With rev-vdW-DF2, we obtain for the band of the symmetric Si-C stretch of CH3 bonded to Si (one mode per cell) at the reacting site after the step N-H* + SiMe3(NMe2) → N-SiMe3* + HNMe2 on amorphous Si3N4 surface terminated with 4.3 NH2 and 4.3 NH groups per nm² (computational cell 1.2 nm² in area) (remark: one small patch, and a learned potential made the glass; the product may have lower forms) a mean bond distance of the stretching bonds of 1.884 Å.